Computed values

Q: What does DFT-r2SCAN give for Cl_O in amorphous Ga-Zn oxide (Ga:Zn = 5:1) (remark: a learned potential made the glass; not checked against measurements)?
A: The standard deviation over sites of the reaction energy of filling the O vacancy (from ½Cl2, charge 0 when empty and +1 when filled, Fermi level at the conduction band minimum) is 0.65 eV.